formula  space group  theory  DOS within ~0.2 eV of E_F [states/eV per atom]  avg. Fermi velocity v_F [10⁵ m/s]
orthorhombic Mo₂AsP  Imm2  LAK  0.613  3.726